Mg3Pt4Sc2 [C2/m, monoclinic] was studied in r2SCAN meta-GGA (remark: metallic, and in good metals electrons carry most of the heat), where its Pugh's ratio B/G equals 2.62, its longitudinal sound velocity vL equals 4.21 km/s, its shear sound velocity equals 2.12 km/s, its average speed of sound equals 2.38 km/s, its Debye characteristic temperature equals 275 K and its amorphous limit of the lattice thermal conductivity equals 0.71 W m⁻¹ K⁻¹.

Within r2SCAN meta-GGA, AlMgO5P [P21/c, monoclinic] is found to have a Pugh's ratio B/G of 2.00, a longitudinal sound velocity vL of 7.94 km/s, a shear sound velocity of 4.35 km/s, an average speed of sound of 4.85 km/s, a Debye characteristic temperature of 629 K and an amorphous limit of the lattice thermal conductivity of 1.8 W m⁻¹ K⁻¹.

alpha-PbO2-type calcium chloride was studied in r2SCAN+rVV10, where its Pugh's ratio B/G equals 2.86, its longitudinal sound velocity vL equals 4.68 km/s, its shear sound velocity equals 2.29 km/s, its average speed of sound equals 2.57 km/s, its Debye characteristic temperature equals 254 K and its amorphous limit of the lattice thermal conductivity equals 0.57 W m⁻¹ K⁻¹.

Within r2SCAN meta-GGA, Lu2Ge2O7 [P41212] is found to have a Pugh's ratio B/G of 2.28, a longitudinal sound velocity vL of 5.85 km/s, a shear sound velocity of 3.08 km/s, an average speed of sound of 3.44 km/s, a Debye characteristic temperature of 440 K and an amorphous limit of the lattice thermal conductivity of 1.2 W m⁻¹ K⁻¹.

C6H6AgClO4 [Cmcm, orthorhombic] was studied in r2SCAN+rVV10, where its Pugh's ratio B/G equals 2.43, its longitudinal sound velocity vL equals 3.66 km/s, its shear sound velocity equals 1.88 km/s, its average speed of sound equals 2.11 km/s, its Debye characteristic temperature equals 293 K and its amorphous limit of the lattice thermal conductivity equals 0.90 W m⁻¹ K⁻¹.

PdRuF6 [P-31c] was studied in r2SCAN meta-GGA, where its Pugh's ratio B/G equals 2.13, its longitudinal sound velocity vL equals 3.89 km/s, its shear sound velocity equals 2.09 km/s, its average speed of sound equals 2.33 km/s, its Debye characteristic temperature equals 296 K and its amorphous limit of the lattice thermal conductivity equals 0.81 W m⁻¹ K⁻¹.

CoPt2Sc4 [R-3m, rhombohedral] was studied in r2SCAN meta-GGA (remark: metallic, and in good metals electrons carry most of the heat), where its Pugh's ratio B/G equals 2.29, its longitudinal sound velocity vL equals 4.72 km/s, its shear sound velocity equals 2.48 km/s, its average speed of sound equals 2.77 km/s, its Debye characteristic temperature equals 310 K and its amorphous limit of the lattice thermal conductivity equals 0.76 W m⁻¹ K⁻¹.

Bi3Rh6SiSr [P-6m2, hexagonal] was studied in r2SCAN meta-GGA (remark: metallic, and in good metals electrons carry most of the heat), where its Pugh's ratio B/G equals 2.44, its longitudinal sound velocity vL equals 4.41 km/s, its shear sound velocity equals 2.27 km/s, its average speed of sound equals 2.54 km/s, its Debye characteristic temperature equals 286 K and its amorphous limit of the lattice thermal conductivity equals 0.71 W m⁻¹ K⁻¹.

Within r2SCAN meta-GGA, Ge6Ru7Zr4 [Im-3m, cubic] is found to have a Pugh's ratio B/G of 1.75, a longitudinal sound velocity vL of 6.19 km/s, a shear sound velocity of 3.53 km/s, an average speed of sound of 3.92 km/s, a Debye characteristic temperature of 465 K and an amorphous limit of the lattice thermal conductivity of 1.2 W m⁻¹ K⁻¹.

Within r2SCAN+rVV10, AgCrTe4 [P2/m] (remark: metallic, and in good metals electrons carry most of the heat) is found to have a Pugh's ratio B/G of 1.65, a longitudinal sound velocity vL of 3.10 km/s, a shear sound velocity of 1.80 km/s, an average speed of sound of 1.99 km/s, a Debye characteristic temperature of 196 K and an amorphous limit of the lattice thermal conductivity of 0.41 W m⁻¹ K⁻¹.

Within r2SCAN+rVV10, MgAl2Se4 [R-3m] is found to have a Pugh's ratio B/G of 1.83, a longitudinal sound velocity vL of 4.04 km/s, a shear sound velocity of 2.27 km/s, an average speed of sound of 2.53 km/s, a Debye characteristic temperature of 261 K and an amorphous limit of the lattice thermal conductivity of 0.57 W m⁻¹ K⁻¹.

calcium silicon nitride (CaSiN2) [I-42d, tetragonal] was studied in r2SCAN meta-GGA, where its Pugh's ratio B/G equals 1.79, its longitudinal sound velocity vL equals 8.86 km/s, its shear sound velocity equals 5.02 km/s, its average speed of sound equals 5.58 km/s, its Debye characteristic temperature equals 726 K and its amorphous limit of the lattice thermal conductivity equals 2.0 W m⁻¹ K⁻¹.

Within r2SCAN meta-GGA, NaMgRhF6 [P-31c] is found to have a Pugh's ratio B/G of 1.95, a longitudinal sound velocity vL of 4.56 km/s, a shear sound velocity of 2.52 km/s, an average speed of sound of 2.81 km/s, a Debye characteristic temperature of 358 K and an amorphous limit of the lattice thermal conductivity of 0.98 W m⁻¹ K⁻¹.

Within r2SCAN meta-GGA, C5Nb5Zr [C2/m, monoclinic] (remark: metallic, and in good metals electrons carry most of the heat) is found to have a Pugh's ratio B/G of 1.57, a longitudinal sound velocity vL of 8.01 km/s, a shear sound velocity of 4.71 km/s, an average speed of sound of 5.22 km/s, a Debye characteristic temperature of 670 K and an amorphous limit of the lattice thermal conductivity of 1.8 W m⁻¹ K⁻¹.

Within r2SCAN+rVV10, rock-salt SrTe [Fm-3m] is found to have a Pugh's ratio B/G of 1.57, a longitudinal sound velocity vL of 3.75 km/s, a shear sound velocity of 2.20 km/s, an average speed of sound of 2.44 km/s, a Debye characteristic temperature of 218 K and an amorphous limit of the lattice thermal conductivity of 0.41 W m⁻¹ K⁻¹.

Within r2SCAN+rVV10, Ca2In2S5 [P-3m1, trigonal] is found to have a Pugh's ratio B/G of 2.45, a longitudinal sound velocity vL of 4.35 km/s, a shear sound velocity of 2.24 km/s, an average speed of sound of 2.51 km/s, a Debye characteristic temperature of 255 K and an amorphous limit of the lattice thermal conductivity of 0.58 W m⁻¹ K⁻¹.

orthopyroxene zinc metasilicate was studied in r2SCAN meta-GGA, where its Pugh's ratio B/G equals 1.26, its longitudinal sound velocity vL equals 5.63 km/s, its shear sound velocity equals 3.49 km/s, its average speed of sound equals 3.85 km/s, its Debye characteristic temperature equals 514 K and its amorphous limit of the lattice thermal conductivity equals 1.4 W m⁻¹ K⁻¹.

Within r2SCAN meta-GGA, Ca2Ga4InPt3 [P-4m2, tetragonal] (remark: metallic, and in good metals electrons carry most of the heat) is found to have a Pugh's ratio B/G of 3.79, a longitudinal sound velocity vL of 3.86 km/s, a shear sound velocity of 1.71 km/s, an average speed of sound of 1.93 km/s, a Debye characteristic temperature of 213 K and an amorphous limit of the lattice thermal conductivity of 0.56 W m⁻¹ K⁻¹.

Zr5TiRh6 [C2/m] was studied in r2SCAN meta-GGA (remark: metallic, and in good metals electrons carry most of the heat), where its Pugh's ratio B/G equals 2.99, its longitudinal sound velocity vL equals 5.38 km/s, its shear sound velocity equals 2.59 km/s, its average speed of sound equals 2.91 km/s, its Debye characteristic temperature equals 333 K and its amorphous limit of the lattice thermal conductivity equals 0.87 W m⁻¹ K⁻¹.

CsHf2Br9 [P2/c] was studied in r2SCAN+rVV10, where its Pugh's ratio B/G equals 1.65, its longitudinal sound velocity vL equals 2.19 km/s, its shear sound velocity equals 1.27 km/s, its average speed of sound equals 1.41 km/s, its Debye characteristic temperature equals 130 K and its amorphous limit of the lattice thermal conductivity equals 0.25 W m⁻¹ K⁻¹.

Th(C2O4)2·2H2O [C2/c, monoclinic] was studied in r2SCAN+rVV10, where its Pugh's ratio B/G equals 2.31, its longitudinal sound velocity vL equals 4.38 km/s, its shear sound velocity equals 2.29 km/s, its average speed of sound equals 2.57 km/s, its Debye characteristic temperature equals 345 K and its amorphous limit of the lattice thermal conductivity equals 1.0 W m⁻¹ K⁻¹.

Within r2SCAN meta-GGA, AuLaOTe [Cmme, orthorhombic] is found to have a Pugh's ratio B/G of 2.29, a longitudinal sound velocity vL of 3.63 km/s, a shear sound velocity of 1.90 km/s, an average speed of sound of 2.13 km/s, a Debye characteristic temperature of 222 K and an amorphous limit of the lattice thermal conductivity of 0.51 W m⁻¹ K⁻¹.

GaNiRh6 [C2/m, monoclinic] was studied in r2SCAN meta-GGA (remark: metallic, and in good metals electrons carry most of the heat), where its Pugh's ratio B/G equals 2.23, its longitudinal sound velocity vL equals 5.86 km/s, its shear sound velocity equals 3.10 km/s, its average speed of sound equals 3.47 km/s, its Debye characteristic temperature equals 434 K and its amorphous limit of the lattice thermal conductivity equals 1.2 W m⁻¹ K⁻¹.

Within r2SCAN meta-GGA, ordered inverse spinel zinc orthostannate [P4122, tetragonal] is found to have a Pugh's ratio B/G of 2.54, a longitudinal sound velocity vL of 6.25 km/s, a shear sound velocity of 3.18 km/s, an average speed of sound of 3.56 km/s, a Debye characteristic temperature of 469 K and an amorphous limit of the lattice thermal conductivity of 1.4 W m⁻¹ K⁻¹.

Within r2SCAN+U, O4VW [P-1, triclinic] is found to have a Pugh's ratio B/G of 2.36, a longitudinal sound velocity vL of 6.73 km/s, a shear sound velocity of 3.51 km/s, an average speed of sound of 3.92 km/s, a Debye characteristic temperature of 527 K and an amorphous limit of the lattice thermal conductivity of 1.6 W m⁻¹ K⁻¹.

Within r2SCAN meta-GGA, Ca2Pd3Sc [P4/mmm, tetragonal] (remark: metallic, and in good metals electrons carry most of the heat) is found to have a Pugh's ratio B/G of 2.59, a longitudinal sound velocity vL of 4.25 km/s, a shear sound velocity of 2.14 km/s, an average speed of sound of 2.40 km/s, a Debye characteristic temperature of 262 K and an amorphous limit of the lattice thermal conductivity of 0.64 W m⁻¹ K⁻¹.

La3CrN5 [I4/mcm] was studied in r2SCAN meta-GGA, where its Pugh's ratio B/G equals 1.93, its longitudinal sound velocity vL equals 5.95 km/s, its shear sound velocity equals 3.29 km/s, its average speed of sound equals 3.67 km/s, its Debye characteristic temperature equals 445 K and its amorphous limit of the lattice thermal conductivity equals 1.2 W m⁻¹ K⁻¹.

Y7Te [Cmcm] was studied in r2SCAN meta-GGA (remark: metallic, and in good metals electrons carry most of the heat), where its Pugh's ratio B/G equals 1.60, its longitudinal sound velocity vL equals 4.15 km/s, its shear sound velocity equals 2.42 km/s, its average speed of sound equals 2.69 km/s, its Debye characteristic temperature equals 252 K and its amorphous limit of the lattice thermal conductivity equals 0.50 W m⁻¹ K⁻¹.

BiLaMgSn [Pmmm, orthorhombic] was studied in r2SCAN+rVV10 (remark: metallic, and in good metals electrons carry most of the heat), where its Pugh's ratio B/G equals 2.16, its longitudinal sound velocity vL equals 3.47 km/s, its shear sound velocity equals 1.86 km/s, its average speed of sound equals 2.08 km/s, its Debye characteristic temperature equals 204 K and its amorphous limit of the lattice thermal conductivity equals 0.43 W m⁻¹ K⁻¹.

CdNi4Pr [F-43m, cubic] was studied in r2SCAN meta-GGA (remark: metallic, and in good metals electrons carry most of the heat), where its Pugh's ratio B/G equals 2.44, its longitudinal sound velocity vL equals 4.76 km/s, its shear sound velocity equals 2.45 km/s, its average speed of sound equals 2.75 km/s, its Debye characteristic temperature equals 332 K and its amorphous limit of the lattice thermal conductivity equals 0.89 W m⁻¹ K⁻¹.

Ba3GeN [C2/m, monoclinic] was studied in r2SCAN+rVV10, where its Pugh's ratio B/G equals 3.24, its longitudinal sound velocity vL equals 2.72 km/s, its shear sound velocity equals 1.27 km/s, its average speed of sound equals 1.43 km/s, its Debye characteristic temperature equals 133 K and its amorphous limit of the lattice thermal conductivity equals 0.28 W m⁻¹ K⁻¹.

Within r2SCAN+U, SrCoTeO6 [C2] is found to have a Pugh's ratio B/G of 2.09, a longitudinal sound velocity vL of 5.90 km/s, a shear sound velocity of 3.19 km/s, an average speed of sound of 3.56 km/s, a Debye characteristic temperature of 448 K and an amorphous limit of the lattice thermal conductivity of 1.2 W m⁻¹ K⁻¹.